Simulation summary

We ran r2SCAN+rVV10 on polar orthorhombic (Pca21) ZrO2 with N on 3.12% of the anion sites and F on 3.12% of the anion sites (Zr₃₂O₆₀N₂F₂ supercell, zero stress) and found that its average transverse effective charge Z*T of Zr is 5.34 e, its average transverse effective charge Z*T of O is -2.68 e, its average transverse effective charge Z*T of N is -3.25 e and its average transverse effective charge Z*T of F is -1.62 e. When the band of the bend of CH bonded to two C and Hf (the 2nd highest in wavenumber of 5 such; 3 modes per cell) at the reacting site after the step N-H* + Hf(MeCp)2Me(OMe) → N-Hf(MeCp)2(OMe)* + CH4 on β-Si₃N₄(0001) covered with NH₂ (6.0 nm⁻²) and NH (6.0 nm⁻²) (simulation cell of 1.5 nm²) is calculated with DFT (PBEsol) (remark: such values missed their lab check in r2SCAN+rVV10; the product may have lower forms), the intensity-weighted average harmonic wavenumber is 1217 cm-1. We ran HSE06 on r2SCAN geometries on an O atom (bonded to 1 In and 2 Ga; 2.88 Å from the defect) at an O vacancy holding one H (charge -1; as H on metal; the missing O was bonded to 2 In and 1 Ga; nearest metals Ga at 1.7 Å, In at 1.8 Å, In at 2.2 Å, Ga at 3.3 Å and Zn at 3.5 Å) in amorphous InGaZnO4 (cooled at 3 K/ps) (remark: such values missed their lab check; a learned potential made the glass; it may ionize in a larger cell; metals trap two of the electrons, and in HSE06 such forms are almost never as stable as charge +1) and found that its ¹⁷O quadrupolar coupling constant C_Q is 4.74 MHz. When an In atom (neighbours O at 2.08, 2.11, 2.14, 2.29 and 2.31 Å; nearest metal In at 3.06 Å; 2.13 Å from the defect) at an O vacancy (charge +1; the missing O was bonded to 4 In; nearest metals In at 1.9 Å, In at 2.1 Å, In at 2.3 Å, In at 2.5 Å and Ga at 3.4 Å) in a-InGaO (In:Ga = 2:1) is calculated with HSE06 on r2SCAN geometries (remark: a learned potential made the glass; it may ionize in a larger cell; this form is never the stable one in HSE06), the s-orbital spin population in the atom's PAW sphere is 0.036 electrons, the p component of the local spin magnetization in the PAW sphere is 0.027 electrons and the on-site d spin population (PAW sphere) is 0.009 electrons. When wurtzite ZnO doped with 50% Ca on the cation sites (unstressed, one Zn₂₄Ca₂₄O₄₈ SQS, +P to −P along the lowest unconstrained path located, 48 f.u. switched) is calculated with r2SCAN+rVV10 (remark: not checked against measurements), the polarization switching barrier is 11.5 meV per formula unit. When the reaction RuCp2 → Ru(C5H5)* + C5H5* (RuCp2 = bis(cyclopentadienyl)ruthenium) on W (110), bare (supercell area of 1.13 nm²) is calculated with optB88-vdW//r2SCAN+rVV10 (remark: not checked against measurements), the E(adsorbed products) − E(separated reactants) is -4.26 eV. We ran rev-vdW-DF2 on *Al(C₂H₅)₃ + *NiCl₂ → *Al(C₂H₅)₃Cl + *NiCl on the mixed Al/Ni-terminated NiAl(110) surface (remark: the saddle is only one stage's, and another may be higher; DFT didn't follow the whole path) and found that its Ni-Cl separation at the saddle point for the dissociating bond is 2.17 angstrom, its d(Al–Cl) at the transition state for the incipient bond is 3.67 angstrom, its magnitude of the imaginary frequency at the transition state in the rigid-slab approximation is 20 cm-1, its Q_ads^TS (Bader, net) is -1.25 e and its ZPE(TS) − ZPE(reactant state) is -0.01 eV. We ran HSE06 on r2SCAN geometries on an O atom (bonded to 3 Ga at 1.87 to 1.96 Å) in amorphous indium gallium zinc oxide with an atomic ratio of In:Ga:Zn = 1:3:2 (melt-quench model no. 7, without defects) (remark: such values missed their lab check; a learned potential made the glass) and found that its ¹⁷O quadrupolar coupling constant C_Q is 4.93 MHz.